Simulation summary

Si(110) surface with each topmost Si atom bonded to one H atom, etch step (*Si)(*SiH)SiF2 + HF(g) + H2O(g) → (*SiH)SiF3 + *SiH + H2O(g) (HF breaking the Si-Si back bond, with H2O as the proton's relay; once the site has reacted with 1 HF), 1.25 nm² cell | RPBE//r2SCAN+rVV10 (remark: not checked against measurements) | E(slab with both reactants co-adsorbed) − E(slab) − ΣE(isolated molecules) -0.39 eV | ΔE_rxn with reactants and products at infinite separation -1.86 eV | final-state energy relative to the separated reactants (products still adsorbed) -1.45 eV | energy required to desorb the volatile reaction product -0.41 eV
OH-terminated α-cristobalite SiO2(101), 4.9 single SiOH/nm², reaction O-Si(nPr)Cl2* + H2O + H2O → O-Si(nPr)Cl(OH)* + HCl + H2O (co-reactant's ligand exchange; following O-H* + Si(nPr)Cl3 → O-Si(nPr)Cl2* + HCl; the grafted Si is bonded to one O of the surface), 1.63 nm² cell | ωB97M-V//r2SCAN+rVV10 with a CCSD(T) cluster correction (remark: not checked against measurements) | coadsorption energy E_co-ads of both molecules before they react, negative if bound -1.09 eV | energy of the separated products relative to the separated reactants -0.24 eV | reaction energy excluding product desorption (separated reactants to adsorbed products) -0.96 eV | energy change on desorption of both gaseous reaction products 0.72 eV
amorphous Si3N4 substrate covered with NH2 at 4.3 per nm² and NH at 4.3 per nm², etch step (*N)2(*NH)Si(NH2) + HF(g) + HF(g) → (*N)(*NH)SiF(NH2) + *NH + HF(g) (HF breaking the Si-N back bond (to *N), with a second HF as the proton's relay), at the Si that starts bonded to N at 1.71, N at 1.71, N at 1.81 and N at 1.85 Å, whose 1.81 Å bond breaks, 1.16 nm² cell | RPBE//r2SCAN+rVV10 (remark: not checked against measurements; a lower adsorbed state, with the proton already passed, may exist; a proton is already shared or passed in the adsorbed state; one patch of a glass that a learned potential made; one site of one small amorphous model; the surface is metastable, as it has a lower form) | E(slab with both reactants co-adsorbed) − E(slab) − ΣE(isolated molecules) -1.04 eV
Ge(110) surface with each topmost Ge atom bonded to one H atom, etch step (*Ge)(*GeH)2GeH + HF(g) + H2O(g) → (*Ge)(*GeH)2GeF + H2(g) + H2O(g) (HF replacing H, with H2O as the proton's relay), 1.36 nm² cell | HSE06-D3(BJ)//r2SCAN+rVV10 with a ωB97M-V cluster correction (remark: not checked against measurements) | E(slab with both reactants co-adsorbed) − E(slab) − ΣE(isolated molecules) -0.62 eV | ΔE_rxn with reactants and products at infinite separation -0.32 eV | final-state energy relative to the separated reactants (products still adsorbed) -0.66 eV | energy change on desorption of both gaseous product molecules 0.34 eV